Computed values

[r²SCAN+U] CrZrO4 (P1): other spins edge below the valence band top = 0.92 eV, other spins edge above the conduction band bottom = 1.58 eV